DFT results

We ran r2SCAN+rVV10 on AlN:In (8.33 cat%), layered hexagonal structure with the layers fixed flat (εxx = εyy = 0% referred to the wurtzite phase's (0001) plane, one SQS realization, Al44In4N48) (remark: not checked against measurements) and found that its lattice constant a is 3.138 Å and its lattice constant c is 4.523 Å.

When a free-standing [100] nanowire (d = 0.91 nm) of NiAl [Pm-3m] (wire stoichiometry Al8Ni8, 16 atoms in the 1D unit cell) is calculated with RPBE on rescaled r2SCAN geometries (remark: functionals differ widely on its moments), the largest atomic magnetic moment is 0.00 μB.

We ran rev-vdW-DF2 on SiHBr2* → SiHBr* + Br* on Mo(111) (remark: this method missed its lab check; a reactant or product has no intact minimum; further bonds break past the saddle) and found that its activation barrier from the adsorbed reactant is 0.13 eV.

When a Mg interstitial (Mg_i) in As2Se3 [C2/m] is calculated with r2SCAN+rVV10 with HSE06 band edges (remark: a lower state may be missing; this method missed its lab check), the transition level above valence band (+2/0) is 1.03 eV and the transition level below conduction band (+2/0) is 0.03 eV.

We ran B2GP-PLYP-D3(BJ)//ωB97X-D3(BJ) on the gas-phase dissociative ionization e⁻ + AlMe2(NH2) → AlMe2 + NH2⁺ + 2 e⁻ (remark: not checked against measurements) and found that its thermochemical threshold energy at 0 K is 15.73 eV.

We ran transition-state theory on HSE06-D3(BJ)//r2SCAN+rVV10 on the reaction N-H* + HfCp(NMe2)3 → N-Hf(C5H5)(NMe2)2* + HNMe2 (HfCp(NMe2)3 = (cyclopentadienyl)tris(dimethylamido)hafnium) at a full inhibitor layer of hexafluoroacetylacetone (enol) (bound by Hhfac + NH2* → C5HO2F6* + NH3; 1.7 per nm²) on amorphous Si3N4 with 4.3 NH2 and 4.3 NH per nm² (1.16 nm² cell, gas at 10 Pa) (remark: not checked against measurements; a spectator ligand has slipped on or left its metal; an unconfirmed saddle; its edge-sharing tetrahedra may be unusually reactive; one patch of a glass that a learned potential made; the separated products may be too high; the slab has a lower form; with estimated vibrations) and found that its log10 of the net rate per site in s⁻¹, ignoring competing reactions (150 °C) is -24.0, its log10 of the net rate per site in s⁻¹, ignoring competing reactions (250 °C) is -20.2 and its log10 of the net rate per site in s⁻¹, ignoring competing reactions (350 °C) is -17.7.

When a H–B defect pair (H_i–B_C) in 4H-SiC (lowest-energy configuration for each charge state) is calculated with HSE06 (remark: not checked against measurements), the relaxation volume (charge 0) is 6.2 Å³, the slope of the formation energy with tensile biaxial strain in the (001) plane (charge 0) is -155 meV/%, the slope of the formation energy with tensile strain under uniaxial stress along [100] (charge 0, minimum over orientations) is -81 meV/% and the slope of the formation energy with tensile strain under uniaxial stress along [100] (charge 0, maximum over orientations) is -52 meV/%.

We ran r2SCAN with semicore states on an O atom (bonded to 3 In and 1 Zn at 2.08 to 2.40 Å) in indium zinc oxide (amorphous, 1 In per 2 Zn) (pristine, quenched model 2) (remark: such values missed their lab check; a learned potential made the glass) and found that its quadrupole coupling C_Q of ¹⁷O is 2.64 MHz.